DFT results

Zn4Ti3Hf in P4/mmm; r2SCAN; magnetic moment: 0.00 μB/atom
NpEuP2 in R-3m; r2SCAN; magnetic moment: 2.50 μB/atom
UHTeI in R3m; r²SCAN+rVV10; magnetic moment: 0.00 μB/atom
Ti2Se3 in Cc; r2SCAN; magnetic moment: 0.00 μB/atom
ZnNi5Fe2 in I4/mmm; r2SCAN; magnetic moment: 1.04 μB/atom
IrCuO4 in Cmmm; r2SCAN; magnetic moment: 0.00 μB/atom
Ru3MoV4 in Pmmm; r2SCAN; magnetic moment: 0.17 μB/atom
Cs2Ce2S5 in Cmce; r²SCAN+rVV10; magnetic moment: 0.00 μB/atom
bcc Co; r2SCAN; magnetic moment: 1.92 μB/atom [lab value: saturation moment per atom = 1.41 μB (bcc)]
PtAgAsO6 in P-31c; r2SCAN; magnetic moment: 0.00 μB/atom
C12H12CuN2O8 in P-1; r²SCAN+rVV10; magnetic moment: 0.03 μB/atom
GaCu4Mn in Cmmm; r2SCAN; magnetic moment: 0.64 μB/atom